First-principles data

We ran RPBE on a Ru_Ni substitutional defect at the Σ9 (221)[1-10] symmetric tilt GB in NiAl (CsCl type) (one solute atom per 0.74 nm²) (remark: not checked against measurements) and found that its segregation energy at the most stable site, relative to a substitutional site in bulk NiAl (negative = favorable segregation) is 0.07 eV.